First-principles data

formula  space group  functional  net magnetic moment μ [μ_B/atom]
MgTi3O4  Fm-3m  r2SCAN+U  0.00